compound, symmetry, system, functional, remark, result
amorphous Al2O3 with 7.2 OH/nm², -, "reaction O-H* + MoO2Cl2 → O-MoO2Cl* + HCl at a full inhibitor layer of 1,2-ethanedithiol (bound by ethanedithiol + OH* → C2H5S2* + H2O; 2.7 per nm²), less one molecule per cell,, 1.11 nm² supercell", r2SCAN+rVV10, not checked against measurements; one patch of a glass that a learned potential made; the slab has a lower form, "ΔE‡ relative to the separated reactants -0.40 eV; activation barrier from the adsorbed state 1.07 eV; ΔE_rxn (separated reactants → adsorbed products) -1.03 eV; reaction energy to the fully separated products, referenced to the separated reactants -0.38 eV"
β-Ga2O3, "C2/m, No. 12", "fluorine interstitial (F_i), optimal growth conditions for doping, F at -2.69 eV on a chemical-potential scale where the pure element is 0", r2SCAN with HSE06 band edges, a lower state may be missing; the guest may have taken a host atom's site; not checked against measurements, formation energy in the +2 charge state with the Fermi level at the valence band maximum 0.38 eV; formation energy in the +1 charge state with the Fermi level at the valence band maximum 1.36 eV
wurtzite Al0.67Sc0.33N co-doped with Hf on 2.08% of cation sites and C on 2.08% of anion sites, -, "0 GPa, Al31Sc16HfCN47 quasirandom supercell, single configuration", HSE06, not checked against measurements, a 3.285 Å; c-axis length 4.969 Å
Ti–O bond cleavage in Ti(OH)3-OTi(OH)3 (a cluster model of TiO2) by H3PO4 in aqueous solution, -, "3 additional explicit water molecules, 1 M etchant, pathway in which the metal first binds the incoming group", ωB97M-V/SMD//B3LYP-D4, "this method missed its lab check; includes the metal's uptake of water; the metal may hold too few waters; forms with a further bridge, which can be much lower, were left out", electronic energy of the third intermediate relative to the separated reactants (with the bond whole and a new group other than water on the metal) -98.2 kJ/mol; electronic energy of the fourth transition state (Ti–O bond breaking) with respect to the isolated reactants -66.5 kJ/mol; electronic energy of the post-reaction complex with respect to the separated reactants -60.9 kJ/mol
4H-CSi, -, "nitrogen interstitial (N_i), 4H polytype, -1 charge state, C1 symmetry", RPBE at r2SCAN's lattice, -, N–C bond length at the defect 1.440 Å
Ag, -, substitutional niobium impurity (NbAg), PBEsol, -, local magnetic moment on the solute atom 0.0 Bohr magnetons; defect-induced magnetic moment change ΔM 0.0 Bohr magnetons
subsurface interstitial P under the Si-terminated MnP-type RhSi(011) surface, -, "axes b < a < c, 1.3 P atoms/nm², most stable site 2.15 to 4.3 Å deep", r2SCAN+rVV10 on rescaled rev-vdW-DF2 geometries, "the same calculation in rev-vdW-DF2 missed its lab check on pure metals; a whole plane shifted sideways, so it may depend on the slab's size; metastable, as a structure with a displaced host atom lies lower", formation energy of absorbed P from gas-phase PH3 with 3/2 H2(g) as by-product (negative means exothermic) 2.30 eV; energy relative to the adsorbed state P* 3.24 eV
α-CaF2, -, silicon substitutional on fluorine (SiF), r2SCAN with HSE06 band edges, a charge may not be stable; the host's gap may be too narrow, (+/0) level relative to the valence band maximum 6.70 eV; (+/0) level's depth below the conduction band minimum 2.75 eV; (0/-) level relative to the valence band maximum 6.75 eV; (0/-) level's depth below the conduction band minimum 2.69 eV
breakup of surface-bound CCCCC into adsorbed CCCC and a C adatom on the ruthenium/silicon-terminated (110) face of RuSi with the CsCl crystal structure, -, -, RPBE//rev-vdW-DF2, not checked against measurements; the surface itself rearranges, ΔE_rxn (species adsorbed separately) 0.70 eV
single N atom adsorbed on monolayer MoS2, -, -, transition-state theory on HSE06//r2SCAN+rVV10 with r2SCAN+rVV10's prefactor, "the same calculation in r2SCAN+rVV10 missed its lab check on barriers; the adatom is metastable, as it's lower once it enters or rearranges the surface", hopping rate per path in the easiest direction at 25 °C 1.1e-08 s⁻¹; hopping rate per path in the easiest direction at 100 °C 0.00015 s⁻¹; hopping rate per path in the easiest direction at 250 °C 7.6 s⁻¹; hopping rate per path in the easiest direction at 400 °C 3100 s⁻¹
clean Rh(111) surface, -, "surface Rh atom (bonded to 9 Rh, and to N of the adsorbate; 0.2 Å above the adsorbate-free surface's top heavy atom) beside intact adsorbed NF3, 1.01 nm⁻² coverage", r2SCAN on r2SCAN+rVV10 geometries, "at best metastable, as a reacted form is lower", "atoms-in-molecules (AIM) charge on Rh in the ground state 0.09 e; Bader atomic charge q(Rh) in the core-hole final state, hole charge counted -0.03 e"
"Mo(110), with half a layer of O in threefold hollows (2×1)", -, "surface Mo atom (bonded to O and 9 Mo, and to N and 2 F of the adsorbate; 0.9 Å below the adsorbate-free surface's top heavy atom) beside reacted NF3 (split into N (on Mo) and 3 × F (on Mo)), coverage 0.89 per nm²", r2SCAN on r2SCAN+rVV10 geometries, other products may be lower, "atoms-in-molecules (AIM) charge on Mo in the ground state 1.13 e; Bader atomic charge q(Mo) in the core-hole final state, hole charge counted 0.68 e"
hexagonal indium nitride InN, "P6_3mc, No. 186", "substitutional Ga on the In site at the (10-10) IDB*, in the q = 0 charge state", PBEsol on r2SCAN geometries, not checked against measurements, "E_seg at the site nearest the fault plane, negative for binding -0.024 eV; segregation energy at the lowest-energy site near the fault (negative = bound) -0.075 eV"
"atomically adsorbed chlorine on O-covered CoSi2(111) (Si-terminated, initial O coverage 10.8 per nm²)", -, surface cell area 1.12 nm², rev-vdW-DF2, the surface itself rearranges; the layer rearranges into a lower form than its reference; the layer has a lower arrangement that the search missed; may include a further rebuilding of the surface, net atoms-in-molecules (AIM) charge of the adsorbate -0.73 e; work function shift upon adsorption 0.23 eV; top harmonic vibrational frequency of the adsorbed species 336 1/cm
C(CHC)CH(O)CCHCHCH ring adsorbed on Ru(10-15), -, -, r2SCAN+rVV10//rev-vdW-DF2, the same calculation in rev-vdW-DF2 missed its lab check, "E_form (ref. CH4(g), H2O(g), H2(g)) 8.17 eV"
amorphous InGaZnO4 of low density (5.24 g/cm³), -, "O atom (neighbours Zn at 1.91 Å (which has 3 O), In at 2.06 Å (4 O), In at 2.29 Å (6 O); 1.98 Å from the defect) with the most spin in its sphere at an O vacancy holding one H (charge 0; as H on metal; the missing O was bonded to 1 In and 2 Zn; nearest metals Zn at 1.8 Å, In at 1.9 Å, Zn at 2.1 Å, Zn at 2.5 Å and Zn at 3.2 Å)", LAK on r2SCAN geometries, a learned potential made the glass; this form is never the stable one in HSE06, site-projected s spin magnetisation (PAW sphere) 0.008 electrons; p-electron spin moment of the atom within its PAW sphere 0.127 electrons
β-Si3N4(0001) with 6.0 NH2 and 6.0 NH per nm², -, "band of the C-O stretch of CO bonded to Mo (the higher in wavenumber of 2 such; one mode per cell) at the reacting site after the step Mo(CO)6 → Mo(CO)5* + CO, 1.5 nm² cell", r2SCAN+rVV10, the product may have lower forms, average length of the stretching bonds 1.151 Å; Cartesian force constant of the bonded pair projected onto the bond axis 99.5 eV/Å²
"SiMe3(OEt) adsorbed on Si(100)-(2×1), with one H on each dimer atom", -, "non-dissociative adsorption, θ = 0.85 nm⁻²", HSE06-D3//r2SCAN+rVV10, not checked against measurements, E_ads (negative for stable adsorption) -0.53 eV
surface reaction Ni(CO)4(ads) → Ni(CO)3(ads) + CO(ads) on Al/Ni-terminated NiAl(110) with preadsorbed Ni at a coverage of 22.4 nm⁻², -, surface cell area 0.94 nm², optB88-vdW//rev-vdW-DF2, the same calculation in rev-vdW-DF2 missed its lab check on clean surfaces' barriers, energy of the activated complex relative to the reactant in the gas phase -2.27 eV
hydrogen–niobium neutral-atom pair in isolation, -, "lowest-lying state found, measured from the free-atom dissociation limit", scalar-relativistic r2SCAN, not checked against measurements, pair potential V(r) at r = 0.6 Å 63.85 eV; pair potential V(r) at r = 0.7 Å 37.45 eV; pair potential V(r) at r = 0.8 Å 22.28 eV; pair potential V(r) at r = 0.9 Å 13.13 eV; pair potential V(r) at r = 1 Å 7.370 eV; pair potential V(r) at r = 1.1 Å 3.622 eV
O vacancy with added H near the interface of La-doped HfO2/SiO2 on Si(001), -, "0.2 Å into the amorphous HfO2 from interface 2, the first interface of SiO2 with HfO2", HISS, one site in one model; includes a wider rearrangement of the stack; a lower structure may be missing; the passivant doesn't stay bonded at the defect; its depth differs with its charge; not checked against measurements, passivation energy relative to H2 molecules (negative if exothermic) with the Fermi level at Si midgap 0.44 eV
Cl replacing Si at the (112)[1-10] STGB in C11b WSi2, -, Γ = 1/0.82 atoms/nm², RPBE, not checked against measurements, "free-surface minus interface segregation energy per solute atom (Rice-Wang, negative = embrittling), with the most stable site on either fracture surface -3.17 eV"
an isolated pair of neutral Ti and Fe atoms, -, "lowest electronic state found, spin-unrestricted", scalar-relativistic Hartree-Fock, unlike r2SCAN's, difference between the numbers of majority- and minority-spin electrons at 0.45 Å 4
Ti(HCl)(NH2)Cl2 on the mixed nitrogen/titanium-terminated TiN (100) surface, -, -, rev-vdW-DF2, -, titanium–nitrogen bond length in the adsorbate 2.02 Å; nitrogen–hydrogen bond length in the adsorbate 1.02 Å